With r2SCAN, we obtain for the off-center F_Ir defect in Ir in Fm-3m (108 atoms in the defect-free supercell) a F Bader charge of -0.65 e, a minimum F-Ir distance of 2.28 angstrom, a distance of the fluorine atom from its nominal lattice position of 0.66 angstrom, a F coordination number (CN) of 3, a relaxation volume ΔV_rel of -1.3 Å3 and a minimum elastic dipole eigenvalue P_min of -6.5 eV.
Calculations on the VCl4 + Al(C2H5)3 → V(C2H5)Cl3 + Al(C2H5)2Cl TS (ligand exchange, gas phase) (via the spin-doublet route) with ωB97X-D3(BJ) yield a distance between the Al and Cl atoms of the bond being made of 2.53 angstrom and a BO_Mayer(Al–Cl) of the forming bond of 0.28.
With PBE0-D3(BJ) on r2SCAN+rVV10 geometries, we obtain for one Ar atom in a-La2Si2O7 (remark: not checked against measurements; a learned potential made the glass) a median lowest-site insertion energy E_ins (5 cells, free-gas reference, negative = bound) of 0.48 eV.
With r2SCAN, we obtain for Al-doped GaAs (F-43m, 6.9×10²⁰ cm⁻³, 3.12% of Ga sites substituted) (periodic charge-neutral doping, pristine r2SCAN lattice constants, SOC not included) (remark: not checked against measurements) a L-valley energy relative to the conduction band minimum in the undoped host of 0.409 eV and a change from undoped to doped in the band-edge-referenced energy of the L conduction valley of -0.011 eV.
With HISS + one-dimensional multiphonon theory with HSE06 coupling, we obtain for a pair made of a hydrogen interstitial and a copper-on-gallium substitution in zinc-blende AsGa in F-43m (μ_tot(q = 0) = 1 μB, μ_tot(q = -1) = 0 μB) (remark: from an extrapolated curve; near or past the s-wave limit, so it only shows fast capture; such values missed their lab check badly, and real capture can be far faster) a direct non-radiative multiphonon capture cross-section for holes at 300 K, defect initially in charge state -1 of 1.6e-13 cm².
Calculations on the reaction O-H* + Ta(NMe2)5 → O-Ta(NMe2)4* + HNMe2 (first ligand exchange) on amorphous InGaZnO4 surface bearing 6.9 OH groups per nm² (1.16 nm² supercell) with HSE06-D3(BJ)//r2SCAN+rVV10 (remark: not checked against measurements; one patch of a glass that a learned potential made) yield a ΔE_ads before reaction (negative if bound) of -1.73 eV.
With r2SCAN+rVV10, we obtain for rutile-phase TiO2 containing 2 Y and 1 Mo in place of Ti atoms per 16 formula units (minimum-energy configuration among those examined, symmetry P1, at zero applied stress) (remark: not checked against measurements; the rutile cell is partly reconstructed; the rutile cell can't hold a distortion that may lower it) an avg. bond distance for Ti of 1.947 angstrom, a min. Ti bond length of 1.816 angstrom, an effective coordination number of Ti of 5.6, a maximum Ti displacement from the ideal position of 0.28 angstrom, an avg. bond distance for Y of 2.217 angstrom and a min. Y bond length of 2.145 angstrom.
With RPBE + harmonic transition-state theory on rescaled r2SCAN geometries and vibrations, we obtain for diffusion of interstitial helium in Ta in P42/mnm (fast-diffusion direction, almost isotropic) (remark: not checked against measurements) a common logarithm of the diffusion constant in m² s⁻¹ at 100 °C of -12.6, a common logarithm of the diffusion constant in m² s⁻¹ at 400 °C of -9.8, a common logarithm of the diffusion constant in m² s⁻¹ at 800 °C of -8.5, an apparent activation energy of the diffusion coefficient at 400 °C of 0.49 eV and a log10 D0 (D0 in m²/s, T = 400 °C) of -6.2.
Calculations on the decomposition of surface-bound CH3CH2OH to surface-bound CH2CH2OH and H on Ru(0001) with 9.8 coadsorbed O atoms per nm² (supercell area of 1.02 nm²) with RPBE//rev-vdW-DF2 yield a barrier height from the adsorbed reactant to the transition state of 1.31 eV, a reverse barrier height, Eb,rev, from products at infinite separation on the surface of 0.26 eV and a coverage-induced shift of the transition-state energy from its clean-surface value, both relative to the gas phase of 0.25 eV.
With HSE06, we obtain for a pair made of a magnesium-on-gallium substitution and an iron-on-gallium substitution in monoclinic Ga2O3 (charge 0, spin 2, on the Ga site with 6 O at a mean 2.00 Å and the Ga site with 6 O at a mean 2.00 Å, about C1 symmetry, nucleus: O with 2 Ga at 1.87 to 1.99 Å and 1 Fe at 1.89 Å, 1.89 Å from the atom with the most spin) a ¹⁷O Fermi contact term of -8.62 MHz, a ¹⁷O anisotropic HFCC A_aniso (A∥ = A_iso + 2A_aniso) of -2.43 MHz, a ¹⁷O NQCC of 5.56 MHz, an EFG asymmetry parameter η of 0.65, a Voronoi spin population of the atom of 0.040 electrons and an integrated s spin density inside the atomic PAW sphere of 0.004 electrons.
Calculations on P trapped at a vacancy of Ti in Ti2N in P42/mnm (P next to 5 Ti and 1 N, host N displaced off the lattice sites) with r2SCAN (remark: not checked against measurements; the lowest interstitial has a host atom off its site, which may take a high barrier to reach; in the undisturbed crystal it would dissolve less, bind to vacancies more strongly and perhaps move faster) yield an interstitial P–vacancy binding energy without zero-point correction (positive = attractive) of 1.36 eV and an Eb of interstitial P to the vacancy (with ZPE, Eb > 0 for attraction) of 1.38 eV.
With r2SCAN, we obtain for Cu-for-Ni substitution at the Σ5 (210)[001] STGB of fluorite NiSi2 (most open Ni substitutional site, solute coverage 1/1.30 nm⁻²) (remark: not checked against measurements) an E_seg vs. substitutional solute in bulk NiSi2 (E_seg < 0: segregation favored) of -0.81 eV.
Calculations on the ligand transfer F* + Hhfac → hfac* + HF, which hands hfac to a top Sn atom (originally bonded to 5 O and 1 F) on rutile-structured SnO2(110) after surface fluorination to 9.3 F/nm² (1.29 nm² supercell) with r2SCAN+rVV10 (remark: this method missed its lab check on barriers; a lower path may exist; sensitive to the slab's thickness) yield an activation energy from the adsorbed state of 0.95 eV, an apparent activation barrier relative to the separated reactants of 0.25 eV and a transition-state energy relative to the adsorbed products of 0.25 eV.
Calculations on an oxygen-on-nitrogen substitution in w-AlN (μ_tot(q = +1) = 0 μB, μ_tot(q = 0) = 1 μB) with HISS (remark: one charge is never the lowest (negative U); such values missed their lab check) yield an optical ionization energy (vertical) for electron detrapping from charge 0 of 2.45 eV and a vertical emission energy for radiative hole capture at charge state 0 of 4.17 eV.
With r2SCAN+rVV10//rev-vdW-DF2, we obtain for the dissociation of adsorbed H2O into adsorbed OH and H on Rh(211) at an EtCp precoverage of 1.7 nm⁻² (supercell area of 1.78 nm²) (remark: the same calculation in rev-vdW-DF2 missed its lab check on clean surfaces' barriers; the slab's lower magnetic state isn't used; the clean surface's cell may differ in width) a coverage-induced shift of the transition-state energy from its clean-surface value, both relative to the gas phase of 0.12 eV.
Calculations on Sr4Hf3O10 in the Ruddlesden-Popper structure (epitaxial (001) film, +2% in-plane biaxial strain, P21/c symmetry) with r2SCAN+rVV10 (remark: not checked against measurements; the Ruddlesden-Popper cell can't hold tilts that may lower it) yield an avg. bond distance for Sr of 2.681 angstrom, a min. Sr bond length of 2.406 angstrom, an effective coordination number of Sr of 7.5, a maximum Sr displacement from the ideal position of 0.14 angstrom, an avg. bond distance for Hf of 2.090 angstrom and a min. Hf bond length of 2.050 angstrom.